1. alpha-cristobalite-like carbon dioxide(001) slab, thickness t = 4.2 Å: r2SCAN meta-GGA surface energy per unit area -0.62 J/m2
2. cubic NaTh3(111) slab (No. 221), thickness t = 5.7 Å: r2SCAN+SOC surface energy per unit area 0.85 J/m2
3. La2O3 (P-3m1), N substituting for O (6-fold site), under -1% of biaxial strain in the (0001) plane, 1 in 18: GGA-PBEsol net spin magnetic moment per cell 1 μB
4. trigonal SSeW (No. 164), ultrathin sheet, number of layers: 4: HSE06@PBE EA 3.31 eV
5. RuSi2 (Fm-3m): r2SCAN meta-GGA density of states within about 0.4 eV of the Fermi energy 0.593 states/eV per atom
6. orthorhombic CaCdO4Zn2 (No. 38): GGA-PBEsol mass density 4.874 g/cc, average nearest-neighbor distance 2.028 Å, unit-cell parameter a 3.437 Å, lattice parameter b 7.930 Å, c 8.681 Å, average bond length from Cd to its 4 closest atoms 2.202 Å
7. Sr2ZrTiO6 (I4/m), (100) surface, 11.2 Å film: RPBE computed Eg (direct) 2.982 eV
8. tetragonal ordered AlSb0.5As0.25P0.25 (No. 111): SCAN (remark: doubtful: it includes the strain energy of another functional's geometry) energy of mixing ΔE_mix (reference states: Al4Sb3P and Al4As3P, both in space group P-43m) 21.51 meV per atom